Simulation summary

formula & case & functional & remark & result \\
\hline
β-SiC & chromium atom occupying a carbon lattice site (Cr$_{\mathrm{C}}$), charge +2, 2 unpaired electrons, Cr relaxed off the site, like an interstitial beside a vacancy, no free-carrier scattering & HSE06 (partly with r²SCAN force constants) + T-matrix and Boltzmann transport & the same calculation in r2SCAN missed its lab check on dopants that give free carriers; the defect's scattering is probably a little low; leaves out scattering by the defect's spin or reorientation; may not be converged in the phonon mesh; from a small supercell, whose images affect the defect strongly; the force constants are rough & lattice thermal conductivity at room temperature for a defect concentration of 1 × 10¹⁷ cm⁻³ 537 W/(m·K); lattice thermal conductivity κ$_{L}$ (300 K, 1e18 defects/cm³) 507 W/(m·K); κ$_{L}$ at room temperature with 1 × 10¹⁹ defects/cm³ 362 W/(m·K); lattice heat conductivity for 1 × 10²⁰ defects per cubic centimetre at room temperature 159 W/(m·K) \\
O_i near the SiO$_{2}$/Si(001) interface at a biaxial strain of ε = −1.5% & 0.1 Å into the Si from interface 1, bonded to 2 Si at charge 0, bonded to 2 Si at charge -2 & HISS & one site in one model; its rebonding leaves an atom further out short of a bond; the same calculation in HSE06 missed its lab check & effective Hubbard correlation energy U of the defect at charge -1 -2.74 eV \\